Simulation summary

crystal & space group & functional & result \\
\hline
orthorhombic FePd3O6 & Cmmm, orthorhombic & r2SCAN+U & hole mass (along c) 1.4 m_e; hole mass (along a) 4.2 m_e; hole mass (along b) 6.0 m_e \\
MgZr(PO4)2·4H2O & P-1 & r²SCAN & mean Bader charge (Mg) 1.78 e; mean Bader charge (Zr) 2.82 e; mean Bader charge (H) 0.63 e; mean Bader charge (P) 3.90 e; mean Bader charge (O) -1.46 e \\
monoclinic IrBiSb & P2_1/c, monoclinic & r²SCAN & computed band gap with spin-orbit coupling 0.00 eV \\
monoclinic ZnAl2(SeO3)4 & Pc, monoclinic & r²SCAN & energy above hull 2 meV/atom; cohesive energy 4.34 eV/atom; density 4.22 g/cm³ \\